When $\mathrm{C_{N}}$ (site 3 of 7) in ScGa$_{3}$Al$_{3}$N$_{7}$ (space group Cm) (substituted fraction x = 1/21) is calculated with HSE06 hybrid DFT, the calculated largest spacing between adjacent energy levels near the Fermi level is 2.078 eV, the calculated HOMO-LUMO gap is 1.553 eV, the total spin moment m$_{s}$ of the cell is 1 Bohr magnetons and the largest single-site spin moment (m$_{max}$) is 0.459 Bohr magnetons.
We ran HSE06 hybrid DFT on $\mathrm{Sb_{As}}$ (site 2 of 2) in Ba$_{2}$GeAs$_{2}$ (space group P2$_{1}$/c) (substituted fraction x = 1/16) and found that its calculated largest spacing between adjacent energy levels near the Fermi level is 0.913 eV and its calculated HOMO-LUMO gap is 0.913 eV.
We ran DD-RSH-CAM on $\mathrm{Vac_{Cs}}^{0}$ in Cs$_{3}$PS$_{3}$ (space group R3m) (periodic cell with 28 atoms) (remark: doubtful) and found that its calculated largest spacing between adjacent energy levels near the Fermi level is 2.354 eV.
We ran DD-PBE0 on $\mathrm{W_{V}}$ in K$_{3}$VO$_{8}$ (space group I-42m) (substituted fraction x = 1/4) (remark: doubtful) and found that its calculated largest spacing between adjacent energy levels near the Fermi level is 3.335 eV.